First-principles data

- Ga replacing Hf near the interface of an amorphous HfO2 layer on amorphous In3GaZn2O8, at a depth of 0.7 Å in amorphous HfO2 from interface 2, 8-fold coordinated by O: hybrid DFT (HSE06) (remark: one site in one model) net spin moment (charge state -1) 0.00 μB, length of the Ga atom's shortest bond, to O (charge state -1) 1.880 Å, intrinsic atomic orbital (IAO) charge of the Ga atom (charge state -1) 1.02 e